Computed values

| Compound | Space group | System | Method | Result |
|---|---|---|---|---|
| MoNb3 | Pm-3n | (110) slab | r²SCAN | surface formation energy 2.4 J/m^2 |
| Sb4Te3Se3 | Cm | - | rev-vdW-DF2 | volume per atom 30 Å³ per atom |